Within r²SCAN+rVV10 with HSE06 band edges, rock-salt magnesium oxide (100) with a cubic lithium antimonide (100) overlayer is found to have a valence offset (film less substrate) of 4.34 eV and a conduction offset (film less substrate) of -1.32 eV.

The (041) surface of HoNi4Al [Cmmm] (no spin) was studied in r²SCAN, where its surface energy equals 2.03 J/m2.

ScZr2Bi [P4/mmm] was studied in r²SCAN+rVV10, where its magnetic moment equals 0.00 μB/atom.

Within r²SCAN+rVV10 with HSE06 band edges, monolayer zirconium disulfide stacked on monolayer tungsten diselenide (remark: this method failed a lab check: barrier for holes) is found to have a hole barrier from the lower sheet into the upper of 1.68 eV.